First-principles data

[r2SCAN+SOC] MoCa3O6 (C2/m), CB electrons: S at carrier concentration 1e+18 cm⁻³ and T = 300 K = -581 μV K⁻¹, S at carrier concentration 1e+19 cm⁻³ and T = 300 K = -384 μV K⁻¹, S at carrier concentration 1e+20 cm⁻³ and T = 300 K = -205 μV K⁻¹, S at carrier concentration 1e+21 cm⁻³ and T = 300 K = -88 μV K⁻¹
[r2SCAN+SOC] CsCl-type IrGa (Pm-3m), electrons (remark: The undoped crystal's own electrons and holes change the coefficient by 10 μV/K or more up to 10²¹ per cm³ at 300 K, up to 10²¹ at 600 K and up to 10²¹ at 900 K, and the second set's often at heavier doping and lower temperature too. Those values hang on the overlap, and on giving electrons and holes the same relaxation time): S at carrier concentration 1e+18 cm⁻³ and T = 300 K = 0 μV K⁻¹, S at carrier concentration 1e+19 cm⁻³ and T = 300 K = 0 μV K⁻¹, S at carrier concentration 1e+20 cm⁻³ and T = 300 K = 0 μV K⁻¹, S at carrier concentration 1e+21 cm⁻³ and T = 300 K = -2 μV K⁻¹
[HSE06+SOC] Cs2SiP2 (Ibam), holes: S at carrier concentration 1e+18 cm⁻³ and T = 300 K = 491 μV K⁻¹, S at carrier concentration 1e+19 cm⁻³ and T = 300 K = 296 μV K⁻¹, S at carrier concentration 1e+20 cm⁻³ and T = 300 K = 126 μV K⁻¹, S at carrier concentration 1e+21 cm⁻³ and T = 300 K = 45 μV K⁻¹
[HSE06+SOC] Bi2Sr2O2S3 (C2/m), CB electrons: S at carrier concentration 1e+18 cm⁻³ and T = 300 K = -527 μV K⁻¹, S at carrier concentration 1e+19 cm⁻³ and T = 300 K = -332 μV K⁻¹, S at carrier concentration 1e+20 cm⁻³ and T = 300 K = -163 μV K⁻¹, S at carrier concentration 1e+21 cm⁻³ and T = 300 K = -32 μV K⁻¹
[HSE06+SOC] potassium dimesoperiodate (K4I2O9) (P6_3/mmc), CB electrons: S at carrier concentration 1e+18 cm⁻³ and T = 300 K = -442 μV K⁻¹, S at carrier concentration 1e+19 cm⁻³ and T = 300 K = -248 μV K⁻¹, S at carrier concentration 1e+20 cm⁻³ and T = 300 K = -86 μV K⁻¹, S at carrier concentration 1e+21 cm⁻³ and T = 300 K = -19 μV K⁻¹
[r2SCAN+SOC] Ga3Ir (P4_2/mnm), CB electrons (remark: The undoped crystal's own electrons and holes change the coefficient by 10 μV/K or more up to 10¹⁹ per cm³ at 300 K, up to 10²⁰ at 600 K and up to 10²⁰ at 900 K, and the second set's often at heavier doping and lower temperature too. Those values, of which some even have their sign reversed, hang on the gap, and on giving electrons and holes the same relaxation time. HSE06 gives these bands no gap): S at carrier concentration 1e+18 cm⁻³ and T = 300 K = 20 μV K⁻¹, S at carrier concentration 1e+19 cm⁻³ and T = 300 K = -31 μV K⁻¹, S at carrier concentration 1e+20 cm⁻³ and T = 300 K = -65 μV K⁻¹, S at carrier concentration 1e+21 cm⁻³ and T = 300 K = -48 μV K⁻¹
[r2SCAN+SOC] CdCN3H6Br3 (C2/c), electrons: S at carrier concentration 1e+18 cm⁻³ and T = 300 K = -399 μV K⁻¹, S at carrier concentration 1e+19 cm⁻³ and T = 300 K = -209 μV K⁻¹, S at carrier concentration 1e+20 cm⁻³ and T = 300 K = -67 μV K⁻¹
[HSE06+SOC] Al2Ba3S6 (C2/c), holes: S at carrier concentration 1e+18 cm⁻³ and T = 300 K = 552 μV K⁻¹, S at carrier concentration 1e+19 cm⁻³ and T = 300 K = 356 μV K⁻¹, S at carrier concentration 1e+20 cm⁻³ and T = 300 K = 175 μV K⁻¹, S at carrier concentration 1e+21 cm⁻³ and T = 300 K = 50 μV K⁻¹
[HSE06+SOC] Na2Mg(SO3)2·2H2O (P-1), CB electrons: S at carrier concentration 1e+18 cm⁻³ and T = 300 K = -523 μV K⁻¹, S at carrier concentration 1e+19 cm⁻³ and T = 300 K = -327 μV K⁻¹, S at carrier concentration 1e+20 cm⁻³ and T = 300 K = -150 μV K⁻¹, S at carrier concentration 1e+21 cm⁻³ and T = 300 K = -49 μV K⁻¹
[r2SCAN+SOC] ScYO2Te (P2_1/m), holes: S at carrier concentration 1e+18 cm⁻³ and T = 300 K = 504 μV K⁻¹, S at carrier concentration 1e+19 cm⁻³ and T = 300 K = 309 μV K⁻¹, S at carrier concentration 1e+20 cm⁻³ and T = 300 K = 137 μV K⁻¹, S at carrier concentration 1e+21 cm⁻³ and T = 300 K = 28 μV K⁻¹
[HSE06+SOC] In3GaO6 (Cmc21), electrons: S at carrier concentration 1e+18 cm⁻³ and T = 300 K = -297 μV K⁻¹, S at carrier concentration 1e+19 cm⁻³ and T = 300 K = -123 μV K⁻¹, S at carrier concentration 1e+20 cm⁻³ and T = 300 K = -32 μV K⁻¹
[r2SCAN+SOC] Sr3Sn2O7 (Cmcm), holes (remark: The holes are so heavy that they may hop rather than move in bands, which the calculation assumes): S at carrier concentration 1e+18 cm⁻³ and T = 300 K = 761 μV K⁻¹, S at carrier concentration 1e+19 cm⁻³ and T = 300 K = 563 μV K⁻¹, S at carrier concentration 1e+20 cm⁻³ and T = 300 K = 365 μV K⁻¹, S at carrier concentration 1e+21 cm⁻³ and T = 300 K = 170 μV K⁻¹